shorted FeCAP made of (001)-oriented Pca21 Hf0.5Zr0.5O2 and W(110) electrodes, 8 cation planes thick, ordered alloy, bcc W strained to fit the film, abrupt single-domain model, polarization counted from cubic fluorite, with Ta in place of the metal of the electrode's first plane at its top interface, polarized away from the top interface, at the interface that the polarization points away from / r2SCAN+rVV10 (remark: not checked against measurements) / density of atomic contacts across the interface between film-side O and electrode-side Ta 20.2 per nm² / shortest contact distance between film O and electrode Ta atoms 2.06 Å / average O(film)–Ta(electrode) contact distance 2.20 Å / density of atomic contacts across the interface between film-side Hf and electrode-side Ta 16.4 per nm² / shortest contact distance between film Hf and electrode Ta atoms 3.05 Å / average Hf(film)–Ta(electrode) contact distance 3.62 Å
Al(CH3)3Br(ads) → Al(CH3)3(ads) + Br(ads) on Al3Ta(110) (Al termination, C precoverage 8.6 nm⁻²), slab cell with a surface area of 1.4 nm² / r2SCAN+rVV10//rev-vdW-DF2 (remark: the same calculation in rev-vdW-DF2 missed its lab check on clean surfaces' barriers; the layer has a lower arrangement that the search missed; the surface itself rearranges; counts from the reactant's rearranged layer; may include a further rebuilding of the surface; the clean surface's value is doubtful) / transition-state destabilisation relative to the clean surface, both energies referenced to the gas (positive = less stable) -0.69 eV
cation-codoped polar orthorhombic ZrO2 containing Y (6.25% of cation sites) and Nb (6.25% of cation sites), polar-phase (001) in-plane lattice, ε∥ = +2%, this phase in its lowest-energy epitaxial orientation, single quasirandom Zr28Y2Nb2O64 supercell / GGA-PBEsol (remark: not checked against measurements) / minimum pseudocubic lattice parameter 4.997 Å / intermediate edge length of the pseudocubic cell 5.160 Å / largest pseudocubic lattice parameter 5.367 Å
amorphous In-Ga oxide (In:Ga = 1:5), Ga atom (with a share of the trapped electrons; neighbours O at 1.89, 1.90 and 1.92 Å; nearest metal In at 2.66 Å; 1.52 Å from the defect) at an O vacancy (charge 0; the missing O was bonded to 1 In and 2 Ga; nearest metals Ga at 1.5 Å, In at 1.8 Å, Ga at 2.3 Å, Ga at 3.2 Å and Ga at 3.4 Å) / r²SCAN (remark: not checked against measurements; a learned potential made the glass; with the core hole its sign may differ) / initial-state chemical shift of the Ga 1s binding energy from its mean in the defect-free film 0.20 eV / initial-state chemical shift of the Ga 1s XPS binding energy from the same atom's defect-free value 0.15 eV